Simulation summary

Task: estimate the PBEsol on HSE06 geometries result for the Cu(i)-Ba(Hf) complex in monoclinic hafnium oxide (charge +1, spin 1, about C1 symmetry, nucleus: Cu with 4 O at 1.90 to 1.93 Å and 2 Hf at 2.55 to 2.56 Å, part of the defect and with the most spin) (remark: transition-metal guests' couplings missed their lab check; the orbital term is left out, and may be large).
Answer: anisotropic part (A∥ − A_iso)/2 of the ⁶³Cu hyperfine interaction -100 MHz

Q: What does r2SCAN on HSE06 geometries give for Cu(Hf) in hafnon (hafnium silicate) (charge 0, spin 3/2, about Cs symmetry, nucleus: Cu with 6 O at 1.98 to 2.18 Å, part of the defect and with the most spin) (remark: transition-metal guests' couplings missed their lab check; a lower, rearranged state exists; the ground state is unsure; the orbital term is left out, and may be large)?
A: The anisotropic part (A∥ − A_iso)/2 of the ⁶³Cu hyperfine interaction is 10.4 MHz.

Q: What does PBEsol on HSE06 geometries give for Cu on Zn's site next to interstitial Li in wurtzite ZnO in P63mc (charge +1, spin 1/2, about C1 symmetry, nucleus: Cu with 4 O at 1.87 to 2.29 Å and 1 Li at 2.41 Å, part of the defect and with the most spin) (remark: transition-metal guests' couplings missed their lab check; the orbital term is left out, and may be large)?
A: The anisotropic part (A∥ − A_iso)/2 of the ⁶³Cu hyperfine interaction is -187 MHz.